Simulation summary

* CH3CHCHC on Al-terminated Ni2Al3(10-11): RPBE//rev-vdW-DF2 (remark: the same calculation in rev-vdW-DF2 missed its lab check) formation energy (reference species: CH4(g), H2(g)) 4.17 eV